S trapped at a vacancy in Ti (P63/mmc) (S next to 10 Ti) was studied in r2SCAN meta-GGA (remark: rough, from a coarse k-mesh), where its Ω_rel equals -5.5 Å³.

Within r²SCAN+rVV10 on r²SCAN geometries, an extra Sc atom in amorphous Si2N2O (charge +3, Fermi level at mid-gap, mean over cells' lowest sites) (remark: not checked against measurements; a learned potential made the glass; the guest binds to a flaw of the glass in some cells) is found to have a solution energy relative to bulk Sc of 0.40 eV and an E_sol vs. isolated Sc atom of -3.80 eV.

An O atom (of a hydroxyl; neighbours In at 2.22 Å (which has 6 O), In at 2.24 Å (7 O), In at 2.35 Å (6 O); H at 0.984 Å; 0.98 Å from the defect) at interstitial H (charge +1; as a hydroxyl; nearest metals Ga at 2.4 Å, In at 2.6 Å, In at 2.7 Å, In at 2.9 Å and Ga at 3.1 Å) in amorphous oxide of In and Ga in the atomic ratio 1:2 was studied in HSE06 ΔSCF on r²SCAN geometries (remark: a learned potential made the glass; without the cell's charged background, about 0.2 eV higher per unit of positive charge), where its core-electron binding energy shift ΔCEBE of O 1s from the O mean in the defect-free film equals 0.95 eV.

the protonolysis reaction Ti(CH3)Cl3(g) + H2O2(g) → Ti(CH3)(OOH)Cl2(g) + HCl(g) was studied in PBE0-D3(BJ)//ωB97X-D3(BJ) (remark: the same calculation in ωB97M-V missed its lab check on activation energies), where its activation enthalpy at 298 K relative to the separated reactants on the singlet surface equals 19.0 kJ mol⁻¹.